DFT results

With r²SCAN, we obtain for MgZnCd5Te7 in Cm a volume of 34.0 Å³/atom.